Crystal  Symmetry  System  Functional  Remark  Marcus capture barrier (electron capture at charge -1) [eV]  Marcus capture barrier (hole capture at charge -2) [eV]
alpha-quartz GeO2  P3121  vacancy of Ge, net spin 1 μB at charge -1 and 0 μB at charge -2, in a metastable form at charge -1  r2SCAN  one charge is never the lowest (negative U); one vibration describes it poorly; from an extrapolated curve; such barriers missed their lab check, and real ones can be far lower  0.01  0.10